First-principles data

Formula & System & Functional & Remark & Result \\
\hline
clean cubic TaN(100) in a distorted geometry & surface Ta atom (bonded to 5 N, and to Cl and Ti of the adsorbate; 0.5 Å below the adsorbate-free surface's top heavy atom; one of 2 alike) beside intact adsorbed TiCl4, at a coverage of 0.65/nm² & PBEsol ΔSCF on r2SCAN+rVV10 geometries & its lab check passed, but had no case like this; the thin slab distorts; the surface is metastable, as it has a lower form; the slab is probably too thin, so it may be 0.4 eV off; its calibration, in a metal, may not carry over & core-level Ta 4f7/2 binding energy (from the Fermi level, calibrated to one measured line) 23.73 eV \\
clean Ta(110) surface & surface Ta atom (bonded to 10 Ta, and to 2 C and 2 O of the adsorbate; level with the adsorbate-free surface's top heavy atom) beside reacted W(CO)6 (split into C5O5W (on Ta) and CO (on Ta)), at a coverage of 0.81/nm² & r2SCAN ΔSCF on r2SCAN+rVV10 geometries & its lab check passed, but had no case like this; other products may be lower & core-level Ta 4f7/2 binding energy (from the Fermi level, calibrated to one measured line) 22.40 eV; core-level Ta 4f7/2 binding-energy shift (relative to the substrate's own line) 0.83 eV; initial-state part of the Ta 4f7/2 shift (relative to the substrate's own line) 0.77 eV; final-state (screening) part of the Ta 4f7/2 shift (relative to the substrate's own line) 0.06 eV \\
hydroxylated monoclinic ZrO2(-111), with 4.5 bridging OH per nm² & Ta atom (in Cl4Ta; bonded to 4 Cl, and to 2 O of the surface) of the adsorbed product of the step O-H* + TaCl5 → O-TaCl4* + HCl, coverage 0.75 per nm² & HSE06 ΔSCF on r2SCAN+rVV10 geometries & its lab check passed, but had no case like this; its calibration, in a metal, may not carry over; the product may have lower forms; less sure for a transition metal in a compound & core-level Ta 4f7/2 binding energy (from the vacuum level of the adsorbate-free surface, calibrated to one measured line) 31.04 eV \\